DFT results

Compound	Space group	Theory	Density [g/cm³]	Energy above competing phases [meV/atom]	Cohesive energy [eV/atom]	States at Fermi level [per eV per atom]
BeNb₄Te₂Cl₂	I4/mmm	r²SCAN+rVV10	5.65	24	5.08	0.35